First-principles data

one Sb adatom on Si(111):Cl (one Cl on each surface Si) by r²SCAN+rVV10 -> shortest interatomic distance to Cl at the top of the lowest hopping barrier 3.79 Å, z_TS − z_top(clean) for the lowest-barrier hop 3.26 Å, QTAIM (Bader) charge at the saddle point of the lowest-barrier hop 0.04 e, adatom spin moment magnitude (Hirshfeld) at the lowest-barrier hopping saddle point 2.88 μB